At the DFT (r2SCAN) level, Hf on Mg's site in MgZn7Se8 in F-43m (an ordered alloy) shows a hafnium Bader net charge at a total defect charge of +2 of 2.06 e.

At the r2SCAN+rVV10 level, a top Hf atom (originally bonded to 6 F; already out on the surface, 6.3 Å from its lattice site) carrying 4 SCH3 (the surface has 4 F fewer) on fluorinated monoclinic HfO2(-111), with 18.3 F per nm² (in a rebuilt form of the surface, 1.31 nm² cell) (remark: includes a rearrangement of the surface; the surface has many rebuilt forms, and lower ones may exist; the surface is metastable, as it has a lower form) shows a Bader charge of the Hf atom of 2.33 e, a summed ligand Bader charge of -1.89 e, an outward displacement of the Hf atom of -0.17 Å, a d_min(Hf–surface) of 2.23 Å and a no. of Hf-surface bonds left of 2.

At the r2SCAN+rVV10 level, a top Hf atom (originally bonded to 4 O and 3 Cl) carrying 2 NH2 (the surface has 2 Cl fewer) on chlorinated m-HfO2(-111) with 9.2 Cl/nm² (periodic surface cell, 1.31 nm² in area) (remark: includes the strain of a crowded layer) shows a Bader charge of the Hf atom of 2.52 e, a summed ligand Bader charge of -1.17 e, an outward displacement of the Hf atom of 2.82 Å, a d_min(Hf–surface) of 2.31 Å and a no. of Hf-surface bonds left of 2.

At the r2SCAN+rVV10 level, a top Hf atom (originally bonded to 6 F) carrying 3 hfac (the surface has 3 F fewer) on (-111) surface of HfF4 (periodic surface cell, 1.78 nm² in area) (remark: a state may be metastable) shows a Bader charge of the Hf atom of 2.91 e, a summed ligand Bader charge of -2.03 e, an outward displacement of the Hf atom of 0.00 Å, a d_min(Hf–surface) of 2.08 Å and a no. of Hf-surface bonds left of 4.